r2SCAN+D3(BJ) run on SnAsSe3, 2D sheet, bilayer, one layer rotated by 180°, Se directly above Se finished: density of states within about 0.2 eV of the Fermi level = 0.483 states/eV per atom, binding energy of the two layers = 0.222 J/m²
HSE06+D3(BJ) run on Ni3GeTe2, 2D sheet, bilayer, 0° twist, Te atop Ge finished: density of states within about 0.2 eV of the Fermi level = 0.373 states/eV per atom